Computed values

compound & symmetry & case & functional & remark & result \\
\hline
triclinic As$_{15}$Br$_{15}$S$_{16}$Te$_{2}$(001) slab & P1 & - & r2SCAN+rVV10 & may be polar & surface energy 0.27 J/m2 \\
triclinic As$_{24}$BeMg$_{11}$Si$_{11}$Sn & P1 & - & r2SCANh & - & energy above competing phases 13 meV/atom \\
monoclinic Ti$_{3}$VO$_{6}$ (titanium vanadium oxide) & Pc & neutral missing O atom & r²SCAN & - & change of the net moment by a vacancy 0.18 μB \\
triclinic Ca$_{2}$Zr$_{5}$O$_{12}$ (calcium zirconium oxide) & P$\bar{1}$ & interstitial He atom & r²SCAN & in a cell of 19 atoms & binding energy of one added He atom -0.97 eV; volume that one added He atom takes up 1.8 Å³ \\
tetragonal Ba$_{2}$CaI$_{2}$O$_{2}$ & I4/mmm & - & a fit to the RPA's screening (on r2SCAN's bands) & - & inverse range of the screening 1.25 Å⁻¹ \\
pyrochlore Lu$_{2}$Mn$_{2}$O$_{7}$ & - & - & r²SCAN & - & density 8.08 g/cm³; energy above competing phases -81 meV/atom; cohesive energy 6.11 eV/atom \\
tetragonal CuLi$_{2}$SbSe$_{4}$ & I$\bar{4}$2m & - & r2SCAN+rVV10 & - & net magnetic moment 0.00 μB/atom \\
trigonal O$_{2}$STh$_{2}$ & P$\bar{3}$m1 & - & r²SCAN & - & formation energy -3.32 eV/atom \\
rhombohedral MgNi$_{7}$Ti$_{4}$O$_{16}$ (magnesium nickel titanium oxide) & R$\bar{3}$m & (10$\bar{1}$4) face & r²SCAN & - & surface energy 1.28 J/m2 \\
rhombohedral LaInSe$_{2}$ (lanthanum indium selenide) & R$\bar{3}$m & - & HSE & - & calculated least direct gap 2.11 eV; calculated band gap with spin-orbit coupling 1.42 eV \\
rhombohedral Cu$_{5}$S$_{3}$Te & R3m & - & r²SCAN & - & formation energy -0.22 eV/atom \\
cubic Cu$_{3}$Cd$_{2}$Ga intermetallic & P4$_{1}$32 & (100) face & RPBE & on (100), next to Cu & barrier to splitting gaseous H2 in RPBE 0.78 eV; transition-state energy for splitting H2 in RPBE 0.78 eV \\